Computed values

r²SCAN run on Si4C (110) surface [I41/amd], 9.9 Å film finished: ⟨d_NN⟩ = 2.057 Å, film thickness measured between the outermost atomic centers = 9.060 Å, closest atom–atom distance = 1.922 Å
r²SCAN run on Hf2TaMoSi2 [Pmn21], (100) surface, 7.0 Å film finished: ⟨d_NN⟩ = 2.596 Å, film thickness measured between the outermost atomic centers = 5.524 Å, closest atom–atom distance = 2.529 Å
HSE06 run on YVO3 (100) surface [Pnma], 8.4 Å film finished: ⟨d_NN⟩ = 2.001 Å, film thickness measured between the outermost atomic centers = 7.355 Å, closest atom–atom distance = 1.857 Å
r²SCAN run on Zr3N2 (100) surface [Immm], 9.8 Å film finished: ⟨d_NN⟩ = 2.192 Å, film thickness measured between the outermost atomic centers = 8.197 Å, closest atom–atom distance = 2.121 Å